[BLYP] Zr₄SnC₂Se in P-6m2, hexagonal, neutral V_Zr center (site 2 of 2), 32-atom supercell, elemental reference states (remark: doubtful: it includes the strain energy of another functional's geometry): defect formation energy = 3.48 eV
[PET-MAD-S 1.6 (machine-learned potential)] A15 Mo₃Ge in Pm-3n, cubic, neutral V_Mo center, Ge-rich limit, 32-atom supercell (remark: doubtful: the cell isn't fully relaxed): defect formation energy = 1.47 eV
[DFT-PBEsol] Pt₈In₂P in P4/mmm, tetragonal, neutral Inᵢ center, 33-atom supercell, elemental reference states: defect formation energy = 2.81 eV
[DFT-PBEsol] CaAu₃Al₇ in R-3c, rhombohedral, neutral V_Al center (9-fold site), 44-atom supercell, elemental reference states: defect formation energy = 2.15 eV
[hybrid DFT (HSE06)] Li₂ReO₃ in R-3c, rhombohedral, neutral Li_Re center, 48-atom supercell, elemental reference states (remark: doubtful: it includes the strain energy of another functional's geometry): defect formation energy = -2.02 eV
[DFT (LDA)] TaCuAl2 in P4/mmm, neutral Al vacancy, 32-atom cell, from the pure elements (remark: doubtful: it includes the strain energy of another functional's geometry): defect formation energy = 2.63 eV
[r²SCAN+rVV10+SOC] ScZr₃N in Pm-3m, cubic, neutral V_Zr center, 35-atom supercell, elemental reference states (remark: doubtful: it includes the strain energy of another functional's geometry): defect formation energy = 3.39 eV
[optB88-vdW] W₂S₃Se in Pc, monoclinic, neutral Wᵢ center, 48-atom supercell, elemental reference states (remark: doubtful: it includes the strain energy of another functional's geometry): defect formation energy = 5.35 eV